Compound & Space group & Theory & Total magnetic moment per atom [μB per atom] \\
\hline
SrBNCl$_2$ & R3m, no. 160 & r²SCAN+rVV10 & 0.00 \\